Calculated properties

r2SCAN+rVV10 run on BaRuO4 (space group P21/c), N substituting for O (site 4 of 4), 1 in 16 finished: substitution energy E_sub = 2.95 eV
MACE-MPA-0+D3(BJ) (machine-learned potential) run on In₃Ga₂Al₃As₈ (space group Cm, no. 8), cadmium at the gallium position (site 1 of 2), 1-in-6 replacement finished: substitution energy E_sub = 0.73 eV